AuLi2Sb (F-43m) was studied in r2SCAN, where its energy of formation equals -0.6 eV per atom.
Within r2SCAN, AgReHf2 (P4/mmm) is found to have an energy of formation of -0.3 eV per atom.
magnesium plumbide (Pnma) was studied in r2SCAN, where its energy of formation equals -0.1 eV per atom. Measurements on Mg2Pb (Fm-3m) find a formation enthalpy of -53 kJ/mol.
Within r2SCAN, Cu2SrGe2 (I4/mmm) is found to have an energy of formation of -0.4 eV per atom.
Within r2SCAN, FeZr4P (P4/mcc) (NM calculation) is found to have an energy of formation of -0.5 eV per atom.
Si3H2S (P21/m) was studied in HSE06+D3, where its energy of formation equals -0.1 eV per atom.
Ba3SrSn3Si (Amm2) was studied in r2SCAN, where its energy of formation equals -0.7 eV per atom.
Within r2SCAN+U, CrNiLi2O4 (Cmmm) is found to have an energy of formation of -1.9 eV per atom.
KAcThTe4S2 (I4mm) was studied in r2SCAN+rVV10, where its energy of formation equals -1.4 eV per atom.
Within r2SCAN, Sc2KAsS2 (P-3m1) is found to have an energy of formation of -1.9 eV per atom.
Ca3Li2Na3N2 (P-4m2) was studied in r2SCAN, where its energy of formation equals -0.4 eV per atom.
Au4Li (I4/m) was studied in r2SCAN, where its energy of formation equals -0.3 eV per atom.
Within r2SCAN, Sn2Ni4Pr (I4/mcm) is found to have an energy of formation of -0.4 eV per atom.
HfVSi (I4/mmm) was studied in r2SCAN, where its energy of formation equals -0.8 eV per atom.
ZnCs4Ge3Cl12 (Cm) was studied in r2SCAN+rVV10, where its energy of formation equals -1.7 eV per atom.
Within r2SCAN, diberyllium boride (P4/nmm) is found to have an energy of formation of 0.2 eV per atom. Experiment gives Be2B (Fm-3m) a formation enthalpy of -16.7 kcal/mol (298 K).